Simulation summary

r²SCAN gives Ca2Cu4As3P in No. 115 an average Bader charge of Ca of 1.44 e, an average Bader charge of Cu of 0.07 e, an average Bader charge of As of -0.83 e and an average Bader charge of P of -0.67 e.
r²SCAN predicts that IrInGa in No. 62 has an average Bader charge of Ir of -1.29 e, an average Bader charge of In of 0.73 e and an average Bader charge of Ga of 0.56 e.
r²SCAN predicts that SrAu3Ga5 in Cmcm has an average Bader charge of Sr of 1.49 e, an average Bader charge of Au of -1.12 e and an average Bader charge of Ga of 0.37 e.
r²SCAN predicts that BaCuSn2S4 in Cmcm has an average Bader charge of Ba of 1.48 e, an average Bader charge of Cu of 0.48 e, an average Bader charge of Sn of 1.20 e and an average Bader charge of S of -1.09 e.